Simulation summary

HSE06 run on As1 Ga1 Mg2 N4 in Pmn21 finished: computed least direct gap = 3.59 eV, density = 4.41 g/cm³, energy above competing phases = 12 meV/atom
HSE06 run on Li4BaP2 in R-3m finished: computed least direct gap = 2.00 eV
HSE06 run on TiW2O8 in C2/c finished: computed least direct gap = 3.98 eV
HSE06 run on Bi1 Mg2 O4 in C2/m finished: computed least direct gap = 1.50 eV, computed band gap with spin-orbit coupling = 0.55 eV
r²SCAN run on Mg3 N4 U1 in Cmmm finished: computed least direct gap = 1.14 eV
HSE06 run on GeTe in Pnma finished: computed least direct gap = 0.84 eV
HSE06 run on Cu2 Ge1 S3 Se1 Zn1 in Cm finished: computed least direct gap = 1.40 eV
r²SCAN+U+rVV10 run on Ge1 O6 Ti2 in P42/mnm finished: computed least direct gap = 1.96 eV
HSE06 run on CaNb2O6 in Cmcm finished: computed least direct gap = 3.33 eV, density = 4.61 g/cm³, energy above competing phases = 80 meV/atom [lab value: CaNb2O6 (orthorhombic, Pbcn): density = 4.78 g/cm³ (single crystal, X-ray density, X-ray diffraction)]
HSE06 run on Pd1 Sn1 Zr1 in F-43m finished: computed least direct gap = 1.46 eV
HSE06 run on BaSrInSbO6 in F-43m finished: computed least direct gap = 2.87 eV
HSE06+D3 run on Hf1 Pb1 S3 in Pnma finished: computed least direct gap = 1.82 eV, density = 7.15 g/cm³, energy above competing phases = -23 meV/atom [lab value: density = 6.84 g/cm³ (orthorhombic, X-ray density)]
HSE06 run on Bi2 O6 Sr1 in P-31m finished: computed least direct gap = 3.05 eV, density = 6.97 g/cm³, energy above competing phases = 24 meV/atom
r²SCAN+U run on Li4Zn(AsO4)2 in P21/c finished: computed least direct gap = 4.42 eV
HSE06+D3 run on (CH3NH3)2CdI4 in Cmce finished: computed least direct gap = 2.87 eV, density = 3.19 g/cm³, energy above competing phases = 60 meV/atom
HSE06 run on O6 Pa1 V3 in R3 finished: computed least direct gap = 1.23 eV